[PBE] ordered InGa₀.₅Al₀.₅Se₃ (space group R3, #146): ΔHf = -0.52 eV atom⁻¹
[PBE] In₂AlAs₃ (space group I4̄m2, #119), -3.6% biaxial strain parallel to (110): ΔE vs. the undeformed cell = 19.18 meV/atom, half-trace of the in-plane stress tensor (compression negative) = -3.231 GPa
[MACE-MPA-0 (machine-learned potential)] BaCaTi2O6 (space group P4mm): atomic volume = 12.9 Å^3/atom
[PBEsol] ScSbGe2Te2 (space group P4mm): density of states N(E) averaged over approximately EF ± 0.2 eV = 0.478 states/eV per atom